HSE06, on the structure from r2SCAN+rVV10, of the electrons alone, at long wavelengths predicts that disodium peroxide (Na$_2$O$_2$) (space group Immm) has a n (HSE06) of 1.481 and an optical birefringence from the HSE06 hybrid functional of 0.151.
HSE06, on the structure from r2SCAN+rVV10, of the electrons alone, at long wavelengths predicts that LiAgNb$_2$O$_6$ (space group Cc) has a n (HSE06) of 2.293 and an optical birefringence from the HSE06 hybrid functional of 0.071.
HSE06, on the structure from r2SCAN, of the electrons alone predicts that cubic antiperovskite Mg$_3$SbN has a n (HSE06) of 3.192 and an optical birefringence from the HSE06 hybrid functional of 0.000.
HSE06, on the structure from r2SCAN+rVV10, of the electrons alone, at long wavelengths predicts that potassium borofluoride (KBF$_4$) (space group I$\bar{4}$2m) has a n (HSE06) of 1.307 and an optical birefringence from the HSE06 hybrid functional of 0.012. Experiment gives KBF4 (Pnma) a size of the birefringence of 0.001. Experiment gives KBF4 (avogadrite, Pnma) a refractive index of 1.3 (at 589 nm).